Calculated properties

Calculations on the Pd_Al defect in a-AlO (atomic ratio Al:O = 40:60) (mean over sites) with HSE06 (remark: this method missed its lab check; a learned potential made the glass; often inside a band) yield an unrelaxed charge transition level from E_VBM, -1 → -2 in the -1 geometry of 5.42 eV, an energy separation from the vertical -1 → -2 level up to the conduction band edge of 0.04 eV, an unrelaxed charge transition level from E_VBM, -2 → -3 in the -2 geometry of 6.52 eV and an energy separation from the vertical -2 → -3 level up to the conduction band edge of -1.06 eV. Calculations on a-Ge–As–Te (29 at.% Ge, 40 at.% As and 31 at.% Te) with r2SCAN with HSE06's shift (remark: a learned potential made the glass; this method failed a lab check: Tauc gap, between like materials) yield a computed Tauc bandgap Eg of 0.523 eV.